First-principles data

| Formula | Symmetry | Functional | Remark | Result |
|---|---|---|---|---|
| Sr2CuSi2O7 | P-421m | DFT (r2SCAN) | - | C11 169 GPa; C12 83.1 GPa; C13 58.8 GPa; C33 139 GPa; C44 36.3 GPa; C66 58.3 GPa |
| SrZr(PO₄)₂ | #2 | DFT (r2SCAN) | - | C45 2.0 GPa; C46 -7.5 GPa; C56 -12.8 GPa |
| C₂₄H₂₀N₄O₄ | #2 | r2SCAN+rVV10 shifted to the HSE06 gap | - | index of refraction at 589 nm along a principal axis tilted 37° from a 1.57; 589 nm refractive index along an indicatrix axis inclined at 55° to b 1.97; refractive index (589 nm, 26° from c) 2.24 |
| Ti₃C₂ | #12 | DFT (r2SCAN) | - | N_3d(E_F) of Ti in states/(eV·Ti atom) 0.63; N_2p(E_F) of C in states/(eV·C atom) 0.057 |
| Y2ZnIn2 | C2/m | DFT (r2SCAN) | metallic, and in good metals electrons carry most of the heat | K/G 1.62; speed of sound (longitudinal) 4.41 km s⁻¹; shear-wave speed c_s 2.57 km s⁻¹; average acoustic velocity 2.85 km s⁻¹; Debye temperature 291 K; minimum lattice thermal conductivity 0.63 W/(m·K) |
| Ba2CuGeSi2 | Fmmm | DFT (r2SCAN) | - | 4p-projected electron count per Ge site in the occupied bands 3.5; occupied Ge 4p band centre relative to E_F -2.50 eV; 3p-projected electron count per Si site in the occupied bands 3.4; occupied Si 3p band centre relative to E_F -2.56 eV |
| Hf2Co2In | P4/mbm | DFT (r2SCAN) | - | nearest-neighbour Co–Co distance 2.42 Å; Hf–Co nearest-neighbor distance 2.68 Å; Co–In nearest-neighbor distance 2.86 Å |
| LiMn₂GeO₆ | #1 | r2SCAN+U | - | effective mass of electrons 1.70 m₀ |
| Ti₆Mn₅Rh | #71 | DFT (r2SCAN) | - | mean Bader basin volume V_Bader of Ti 10.1 Å³; mean Bader basin volume V_Bader of Mn 16.6 Å³; mean Bader basin volume V_Bader of Rh 21.3 Å³ |
| Ca₂MgAu₂Al₃ | #8 | DFT (r2SCAN) | - | mean atoms-in-molecules (AIM) charge on Ca 1.36 e; mean atoms-in-molecules (AIM) charge on Mg 1.38 e; mean atoms-in-molecules (AIM) charge on Au -3.12 e; mean atoms-in-molecules (AIM) charge on Al 0.71 e |
| Ca2Sb | P4/nmm | r2SCAN+rVV10 | - | L* value 64; a* value 2; b* value -4; colour coordinate C* (CIELAB) 5 |
| TlZrS₂Cl | #11 | r2SCAN+rVV10 | - | Zr–Cl nearest-neighbor distance 2.46 Å; Zr–S nearest-neighbor distance 2.52 Å; Tl–Cl nearest-neighbor distance 3.19 Å |
| PbLaPaO₂ | #107 | hybrid DFT (HSE06) | - | largest sphere-integrated Pa moment magnitude 0.74 μ_B |
| Sr₂MnPt₂ | #71 | DFT (r2SCAN) | - | absolute value of eQV_zz/h at the manganese nucleus 65.4 MHz; position of the highest-frequency peak in the manganese NQR spectrum 17.6 MHz |
| Na₂TlAsCl₆ | #146 | hybrid DFT (HSE06) | - | calculated band gap 3.75 eV |
| CaMgBi₃ | #57 | r2SCAN+rVV10 | - | absolute value of eQV_zz/h at the magnesium nucleus 4.88 MHz; position of the highest-frequency peak in the magnesium NQR spectrum 1.45 MHz |